First-principles data

Compound & System & Functional & Remark & Δφ$_{bn}$ (positive if EWF rises) [eV] \\
\hline
Al on Ti's site in a stack of monoclinic ZrO$_{2}$(010) between TiN(001) electrodes with 5.5 more O per nm² & 1.0 Å from the outermost atomic plane of the electrode at interface 1, coordinated by 5 N and 1 O, 9.2×10¹³ cm⁻² & DFT-r2SCAN & one site in one model; the defect moves or rebonds away from this site; only its sign was checked against measurements & -0.06 \\
Si_Ti in the TiN(001)/a-HfO$_{2}$/TiN(001) stack with 5.2 excess O per nm² & 0.9 Å from the outermost atomic plane of the electrode at interface 1, coordinated by 5 N and 1 O, 8.6×10¹³ cm⁻² & DFT-HSE06 & one site in one model; the defect moves or rebonds away from this site; includes another atom's leaving its site; only its sign was checked against measurements & -0.47 \\
Al on Zr's site in a stack of orthorhombic Hf0.5Zr0.5O2 between TiN(111) electrodes & 2.8 Å from the electrode's outer plane at interface 1, at a site bonded to 6 O, 6.3×10¹³ per cm² & DFT-PBEsol & one site in one model; the oxide holds a little charge at the Fermi level; only its sign was checked against measurements & 0.06 \\